DFT results

Calculations on the reaction [C6H5N]H* + HfCl4 → [C6H5N]HfCl3* + HCl at a full inhibitor layer of aniline (bound by aniline + OH* → C6H6N* + H2O; 2.3 per nm²), less one molecule per cell, on hydroxylated m-ZrO2(-111) with 4.5 bridging OH/nm² (1.33 nm² supercell) with rev-vdW-DF2//r2SCAN+rVV10 (remark: not checked against measurements) yield a reaction energy (from the separated reactants to the separated products) of -1.07 eV.
Calculations on LaZn4 [Cmcm, No. 63] (geometry optimized at the r²SCAN level, axis convention c < a < b) with LAK yield a ballistic conductance per area (across the (111) plane) of 0.445 ×10¹⁵ S/m².
With HSE06 (relaxed in HSE06), we obtain for nitrogen substituting for oxygen in amorphous indium gallium zinc oxide (In:Ga:Zn = 2:2:1) (site: O, original bonds: O–Ga 1.86 Å, O–Ga 1.92 Å, O–In 2.17 Å) (remark: a learned potential made the glass; not checked against measurements, and a related check on crystals missed; the RPA puts such levels lower in energy; one site in one model) a transition level below conduction band (+1/-1) of 1.13 eV.
Calculations on the reaction Mo(CH2CHCH2)Cp(CO)* → Mo(CH2CHCH2)(CO)* + (Cp)* on Mo(111) with rev-vdW-DF2 (remark: this method puts whole depositions too far uphill) yield a reaction energy (each species adsorbed separately) of -0.42 eV.
Calculations on an N atom (bonded to 2 C and Si; accepting an H bond from O) of intact adsorbed SiMe2(NMe2)2 on amorphous Al2O3 with 7.2 OH per nm² (coverage 0.90 per nm²) with PBEsol ΔSCF on r2SCAN+rVV10 geometries (remark: not checked against measurements; one small patch, and a learned potential made the glass; the surface is metastable, as it has a lower form) yield a core-level N 1s binding-energy shift (relative to N bonded to 2 C and Si in gaseous SiMe2(NMe2)2) of 0.88 eV.
With CCSD(T)//ωB97X-D3(BJ), we obtain for gaseous ZrH3Cl (name: chlorotrihydridozirconium) (remark: not checked against measurements) a vertical ionization energy of 11.07 eV, an adiabatic ionization energy (the cation is rearranged) of 8.35 eV, a vertical electron affinity of 0.80 eV, an adiabatic electron affinity of 1.15 eV and an anion vertical detachment energy of 1.39 eV.
Calculations on one Xe atom in sp²-hybridized amorphous BN (solute at rest in its lowest-energy site in one amorphous cell, centred 3.12 Å from the nearest atom of the solute-free host, minimum solute–host separation r(Xe–B) = 3.16 Å) with r2SCAN+rVV10 (remark: the glass is a bond-switching model) yield a Bader charge of Xe of 0.03 e, a largest displacement of an atom of the glass of 0.13 Å and a strain energy of the glass of 0.06 eV.
With LDA, we obtain for polar orthorhombic (Pca21) HfO2 with Y on 6.25% of the cation sites and compensating vacancies on 1.56% of the O sites ((001) film at +2% biaxial strain, one quasi-random Hf30Y2O63 cell, single domain, axis 1 the long one and 3 along the polarization as counted from fluorite) (remark: not checked against measurements) an elastic constant C11 of 317 GPa, an elastic constant C22 of 376 GPa, an elastic constant C33 of 354 GPa, an elastic constant C23 of 117 GPa, an elastic constant C13 of 100 GPa and an elastic constant C12 of 109 GPa.
Calculations on the reaction O-H* + Ru(EtCp)2 → O-Ru(EtCp)* + EtCpH (Ru(EtCp)2 = bis(ethylcyclopentadienyl)ruthenium) at a full inhibitor layer of 3-hexyne (bound by hexyne + H* → C6H11*; 2.5 per nm²) on amorphous HfO2 with 6.7×10¹⁴ OH/cm² (1.19 nm² supercell) with HSE06-D3(BJ)//r2SCAN+rVV10 (remark: not checked against measurements; one patch of a glass that a learned potential made) yield a reaction energy (from the separated reactants to the separated products) of 1.84 eV.
With ωB97M-V/SMD//B3LYP-D4, we obtain for the first intermediate in the aqueous cleavage of the Ti-O bond of Ti(OH)2F-OTi(OH)3 (a cluster model of TiO2) by H2O2 (keeping its O-O bond) (3 further explicit waters, etchant at 1 mol/L, a path on which the metal first binds the new group; at this point: with the bond whole and a new group other than water on the metal) a Ti-O Wiberg bond order (bond to the leaving group) of 0.99, an intrinsic atomic orbital charge on the central Ti of 1.54 e and an intrinsic atomic orbital charge on the leaving O of -0.74 e.
Calculations on a surface Ir atom (bonded to H and 9 Ir; level with the adsorbate-free surface's top heavy atom; one of 3 alike) beside the adsorbed product of the step Ru(EtCp)2 → C14H17Ru* + H* (Ru(EtCp)2 dissociates at a C-H bond of an ethyl's CH3) on pristine Ir(111) (at a coverage of 0.98/nm²) with PBEsol ΔSCF on r2SCAN+rVV10 geometries (remark: its lab check passed, but had no case like this; the product may have lower forms) yield a core-level Ir 4f7/2 binding energy (from the Fermi level, calibrated to one measured line) of 60.33 eV and a core-level Ir 4f7/2 binding-energy shift (relative to the substrate's own line) of -0.48 eV.
Calculations on the band of the antisymmetric N-H stretch of weakly hydrogen-bonded NH2 bonded to Si (9 modes per cell) on β-Si3N4(0001) surface terminated with 6.0 NH2 and 6.0 NH per nm² (cell area 1.5 nm²) with rev-vdW-DF2 (remark: not checked against measurements) yield an infrared intensity (per cell, field normal to the surface) of 33 km/mol.